[r2SCAN+U] monoclinic CuLa₃O₆ in No. 10: κph,a (300 K, r2SCAN+U BTE) = 6.40 W m⁻¹ K⁻¹, κ_lat,b (300 K, BTE, r²SCAN+U) = 6.22 W m⁻¹ K⁻¹, κL along c at room temperature (r2SCAN+U, phonon BTE) = 5.53 W m⁻¹ K⁻¹, largest eigenvalue of κ_lat (r2SCAN+U, phonon BTE, T = 300 K) = 6.46 W m⁻¹ K⁻¹, MFP above which phonons contribute half of κL at room temperature from the Boltzmann transport equation with r²SCAN+U = 33.8 nm, r2SCAN+U BTE mean phonon thermal conductivity at room temperature neglecting phonon-isotope scattering = 6.00 W m⁻¹ K⁻¹
[r2SCAN, for the best-conducting or the mean polarisation] tetragonal Te₂Zr₃ in No. 139 (remark: above a zero of ε1 at 0.82 eV that is too damped to count): first plasmon energy Ep (best-conducting or mean polarisation) = 17.73 eV
[r²SCAN] orthorhombic Cu₂GaY₃(0 1 0) surface in No. 63: surface energy σ = 0.9 J/m²
[isotropic Eliashberg theory in r2SCAN] Er2Pd3Ga5 in Cmc21: isotropic Eliashberg Tc = 1.1 K
[r²SCAN] monoclinic CsH₂PO₃ (cesium dihydrogen phosphite) in No. 14: highest zone-centre vibrational wavenumber excluding the longitudinal-optical (LO) shift = 3056 cm^-1, frequency of the most intense Raman mode in the 700–1400 cm⁻¹ range = 1056 cm^-1, differential Raman cross-section per unit volume of the most intense peak between 700 and 1400 cm⁻¹ = 40.3 10⁻⁹ per cm and steradian, Raman area ratio A_peak/A_total (strongest peak within 700–1400 cm⁻¹ over full spectrum) = 16 %, combined scattering efficiency of all Raman peaks from 700 to 1400 cm⁻¹ (longitudinal optical phonons omitted) = 80.9 10⁻⁹ per cm and steradian
[HSE06 with spin-orbit coupling where it matters, over all directions] tetragonal AlGeRe in No. 107: effective mass of electrons = 0.37 m_0
[r²SCAN] monoclinic CuV₂ in No. 11: mass density = 7.16 g/cm³, energy above the convex hull of competing phases = 18 meV atom⁻¹, E_coh = 4.40 eV/atom, D(EF) = 0.64 per eV per atom
[r²SCAN] rhombohedral Ca₂GeRh₃(101̄1) surface in No. 166: surface energy σ = 1.3 J/m²
[r²SCAN] tetragonal YPd₂B₂C (yttrium palladium borocarbide) in No. 139, (1 1 0) face: surface energy σ = 1.5 J/m²
[Boltzmann equation in r2SCAN+U] monoclinic BaCu₂O₁₀PtSr₂Y₂ in No. 8: wave-like tunneling fraction of the lattice thermal conductivity at room temperature from the Boltzmann transport equation with r2SCAN+U = 21.47 %, mean fractional linewidth ⟨Γ/ω⟩ at room temperature from the r2SCAN+U phonon Boltzmann equation = 3.39 %
[r²SCAN] AlSiCN in Pmc21: high-frequency dielectric constant ε∞ (r2SCAN) = 5.41
[r2SCAN+U, quasi-harmonic to first order] orthorhombic CaO₄Ti₂ in No. 63: r2SCAN+U mean linear CTE at room temperature = 8.1 ppm/°C, mean αL (r²SCAN+U, 300–1000 K) = 9.6 ppm/°C, Grüneisen γ (r²SCAN+U, 300 K) = 1.44, (∂p/∂T)_V (300 K, r2SCAN+U) = 4.16 MPa/K
[r2SCAN+rVV10] monoclinic Ge₅Te₆(0 0 1) surface in No. 6: surface energy σ = 0.2 J/m²
[r²SCAN] monoclinic Ba₄Bi₃Lu₃O₁₈Sr₂ in No. 8: mass density = 7.88 g/cm³, energy above the convex hull of competing phases = 11 meV atom⁻¹, E_coh = 5.42 eV/atom
[r²SCAN] hexagonal O₈Zn₂Zr₃(101̄2) surface in No. 186: surface energy σ = 1.2 J/m²
[r2SCAN+rVV10, with independent particles] Pr3Mg2Zn9 in Immm: k_film(365 nm) = 2.65, film n at 365 nm = 1.98